First-principles data

crystal  case  theory  remark  result
thermal atomic layer deposition of NbSi<sub>2</sub> on the silicon-terminated (10-12) surface of NbSi<sub>2</sub> from Nb(N(CH<sub>3</sub>)<sub>2</sub>)5 followed by Si<sub>3</sub>H<sub>8</sub>  doses: 10 Pa for 2 s then 100 Pa for 10 s, with 5 s purges  a mean-field microkinetic model on r2SCAN+rVV10//rev-vdW-DF2 (worse than guessing on published processes)  this model missed its lab check; growth from the precursor alone may be false; the model has no sink for the precursor's carbon, so any that stays limits growth; saturation is unsure, as dense layers rebuild the surface; no growth of NbSi2, with solid C favoured; that may be false, as this functional puts deposition too far uphill  net growth per cycle (GPC) of Nb at 400 °C 0.048 atoms/nm²; net growth per cycle (GPC) of Si at 400 °C 0.096 atoms/nm²
reaction AlH(CH<sub>3</sub>)<sub>2</sub>Cl* + Ir(CO)<sub>3</sub>* → Al(CH<sub>3</sub>)<sub>2</sub>Cl* + IrH(CO)<sub>3</sub>* on the Al/Ir-terminated IrAl(110) surface  -  rev-vdW-DF2  -  Al-H bond length in the transition state (breaking bond) 2.76 Å; transition-state H–Ir distance for the bond being formed 1.77 Å; absolute value of the transition-state imaginary frequency, frozen slab 232 cm-1; net QTAIM charge on the adsorbate in the transition state -0.59 e; zero-point vibrational energy correction to the forward reaction barrier -0.07 eV